We ran r2SCAN+rVV10 on La6SbAs3Se2 (C2/m) and found that its bare conduction-electron plasma energy Ep is 3.51 eV, its lowest plasmon energy is 1.16 eV, its width of the transparent window on the high-energy side of the plasmon is 0.41 eV, its solar absorptance of an opaque sample is 65 %, its VLT (10 nm film) is 51 % and its bandwidth of hyperbolic dispersion is 0.00 eV.

When Hf2P2Pt (P6_3/mmc, No. 194) is calculated with r²SCAN, the bare conduction-electron plasma energy Ep is 2.83 eV, the lowest bare plasma energy over all polarisations is 2.64 eV, the lowest plasmon energy is 19.70 eV, the solar absorptance of an opaque sample is 47 %, the VLT (10 nm film) is 23 % and the bandwidth of hyperbolic dispersion is 0.00 eV.

We ran r²SCAN on AgPd4Sc3 (R-3m, No. 166) and found that its bare conduction-electron plasma energy Ep is 5.15 eV, its lowest bare plasma energy over all polarisations is 5.09 eV, its lowest plasmon energy is 10.05 eV, its quasi-static Q_LSPR (−ε1/ε2) at 633 nm is 0.29, its solar absorptance of an opaque sample is 39 % and its VLT (10 nm film) is 48 %.

We ran r²SCAN on B2BaO6Y (R-3, No. 148) and found that its bare conduction-electron plasma energy Ep is 1.02 eV, its lowest bare plasma energy over all polarisations is 0.62 eV, its lowest plasmon energy is 0.56 eV, its width of the transparent window on the high-energy side of the plasmon is 0.18 eV, its solar absorptance of an opaque sample is 90 % and its VLT (10 nm film) is 98 %.

When Cl5HfHg2 (P-1, No. 2) is calculated with r2SCAN+rVV10, the bare conduction-electron plasma energy Ep is 2.43 eV, the lowest bare plasma energy over all polarisations is 0.15 eV, the lowest plasmon energy is 1.85 eV, the threshold photon energy ħω_ib for interband absorption is 2.29 eV, the width of the transparent window on the high-energy side of the plasmon is 0.44 eV and the solar absorptance of an opaque sample is 73 %.

We ran r²SCAN on Ag3SnSr2 (Cm, No. 8) and found that its bare conduction-electron plasma energy Ep is 2.63 eV, its lowest bare plasma energy over all polarisations is 1.89 eV, its lowest plasmon energy is 8.95 eV, its quasi-static Q_LSPR (−ε1/ε2) at 633 nm is 0.01, its solar absorptance of an opaque sample is 43 % and its VLT (10 nm film) is 25 %.

When Bi4As3Se (Pm) is calculated with r2SCAN+rVV10, the bare conduction-electron plasma energy Ep is 4.43 eV, the lowest bare plasma energy over all polarisations is 3.65 eV, the quasi-static Q_LSPR (−ε1/ε2) at 633 nm is 0.43, the solar absorptance of an opaque sample is 29 %, the VLT (10 nm film) is 8 % and the absorptive part ε2 of the interband dielectric function averaged from 800 to 2500 nm is 48.

When Zr4SnSi (P4/mcc) is calculated with r²SCAN, the bare conduction-electron plasma energy Ep is 3.04 eV, the lowest bare plasma energy over all polarisations is 2.42 eV, the lowest plasmon energy is 16.58 eV, the solar absorptance of an opaque sample is 45 %, the VLT (10 nm film) is 27 % and the bandwidth of hyperbolic dispersion is 0.00 eV.

When Eu5In2Sb6 (Pbam, No. 55) is calculated with r2SCAN+rVV10, the bare conduction-electron plasma energy Ep is 0.84 eV, the lowest bare plasma energy over all polarisations is 0.49 eV, the lowest plasmon energy is 12.86 eV, the solar absorptance of an opaque sample is 62 %, the VLT (10 nm film) is 35 % and the bandwidth of hyperbolic dispersion is 0.00 eV.

When Ba2NiGa7 (P-4m2) is calculated with r²SCAN, the bare conduction-electron plasma energy Ep is 4.07 eV, the lowest bare plasma energy over all polarisations is 3.08 eV, the lowest plasmon energy is 11.98 eV, the quasi-static Q_LSPR (−ε1/ε2) at 633 nm is 0.18, the solar absorptance of an opaque sample is 40 % and the VLT (10 nm film) is 23 %.

We ran r²SCAN on Cu9La3Pd2 (Immm, No. 71) and found that its bare conduction-electron plasma energy Ep is 3.55 eV, its lowest bare plasma energy over all polarisations is 2.79 eV, its lowest plasmon energy is 10.23 eV, its quasi-static Q_LSPR (−ε1/ε2) at 633 nm is 0.27, its solar absorptance of an opaque sample is 38 % and its VLT (10 nm film) is 31 %.

When AlMnRuV (F-43m, No. 216) is calculated with r²SCAN, the bare conduction-electron plasma energy Ep is 3.32 eV, the lowest plasmon energy is 20.14 eV, the solar absorptance of an opaque sample is 43 %, the VLT (10 nm film) is 16 % and the absorptive part ε2 of the interband dielectric function averaged from 800 to 2500 nm is 31.